Computed values

DFT (r2SCAN) predicts that tetragonal La5Tl3 (101) (I4/mcm, no. 140) (La-terminated, with Tl beneath) has an outward relaxation of surface La atoms relative to the slab center of -0.43 Å.